Ba2Hf7O16 in R-3, rhombohedral by HSE06 with spin-orbit coupling -> calculated bandgap 5.71 eV
BaCe(PO4)2 in C2/m, monoclinic by HSE06 -> calculated bandgap 3.32 eV
Hf2Pt3Zn in P4mm, tetragonal by r2SCAN -> calculated bandgap 0.00 eV
PbCu2SiS4 in P3221 by r2SCAN -> calculated bandgap 1.56 eV; vs experimental value: PbCu2SiS4 (α, trigonal): band gap 1.69 eV
ZnIn2SnP4 in I-42m, tetragonal by evGW0 -> calculated bandgap 1.60 eV
Al2SbP in I-42d by DD-r2SCANH with spin-orbit coupling -> calculated bandgap 1.90 eV
Rb2ZrSi3O9 in P63/m by HSE06 -> calculated bandgap 6.66 eV
Ba2Sn3S8 in C2/m, monoclinic by HSE06 -> calculated bandgap 1.95 eV